{"compound": "NiAs-type MgTe", "space_group": "P63/mmc", "method": "HLE17", "hole mass (harmonic mean over directions) [m_e]": 0.392}
{"compound": "ordered Na0.8Li0.2I", "space_group": "R-3m", "system": "ε_biax = +2% in the (11-20) plane, all other strains zero", "method": "DFT-PBEsol", "hole mass (harmonic mean over directions) [m_e]": 0.865, "energy relative to the unstrained cell [meV/atom]": 3.025, "mean in-plane stress, positive in tension [GPa]": 0.759}
{"compound": "C10H16N2O2", "space_group": "P-1", "system": "at 1 GPa", "method": "r²SCAN+D4", "remark": "doubtful", "hole mass (harmonic mean over directions) [m_e]": 4.657}
{"compound": "corundum-type Ta2Mg4O9", "method": "DFT-PBEsol", "remark": "doubtful", "hole mass (harmonic mean over directions) [m_e]": 2.724}
{"compound": "ZnHgMg2Se4", "space_group": "R3m", "method": "HLE17", "hole mass (harmonic mean over directions) [m_e]": 0.436}
{"compound": "ReVMo2Te8", "space_group": "Imm2", "method": "rev-vdW-DF2", "remark": "doubtful: two programs disagree under rev-vdW-DF2", "hole mass (harmonic mean over directions) [m_e]": 2.014}
{"compound": "SeS", "space_group": "P1", "system": "external pressure of 3 GPa", "method": "r²SCAN+D3(BJ)", "remark": "doubtful", "hole mass (harmonic mean over directions) [m_e]": 0.346}
{"compound": "InAuMg2S4", "space_group": "I-42m", "system": "+3% (001) biaxial strain", "method": "DFT-HSE06", "remark": "doubtful", "hole mass (harmonic mean over directions) [m_e]": 2.794}
{"compound": "Ag3TlZrS4", "space_group": "P-43m", "system": "on the lattice of Ag3TlTiS4", "method": "BEEF-vdW", "hole mass (harmonic mean over directions) [m_e]": 0.859, "elastic constant C11 [GPa]": 58.06, "elastic constant C12 [GPa]": 26.85, "elastic constant C44 [GPa]": -1.38}
{"compound": "C4H20B4Br2N2O6", "space_group": "P-1", "system": "external pressure of 3 GPa", "method": "r²SCAN+D3(BJ)", "remark": "doubtful", "hole mass (harmonic mean over directions) [m_e]": 3.869}
{"compound": "Cs2NiTe2", "space_group": "C2/m", "method": "DFT-PBEsol", "hole mass (harmonic mean over directions) [m_e]": 1.560}
{"compound": "CH4P2O", "space_group": "P-42_1m", "system": "external pressure of 3 GPa", "method": "vdW-DF3-opt1", "hole mass (harmonic mean over directions) [m_e]": 1.041}
{"compound": "Li2AgAsI6", "space_group": "R-3", "method": "DFT-PBEsol", "hole mass (harmonic mean over directions) [m_e]": 0.505}
{"compound": "SnVO4", "space_group": "Pmc2_1", "method": "DFT-r2SCAN", "remark": "doubtful", "hole mass (harmonic mean over directions) [m_e]": 4.261}
{"compound": "RbYBiH", "space_group": "R3m", "system": "on the lattice of RbInBiH", "method": "MS2", "remark": "doubtful", "hole mass (harmonic mean over directions) [m_e]": 1.566}
{"compound": "CdPb4Se2Te3", "space_group": "R3m", "method": "DFT-PBEsol", "remark": "doubtful: the gap is so narrow that the bands may be inverted", "hole mass (harmonic mean over directions) [m_e]": 0.505}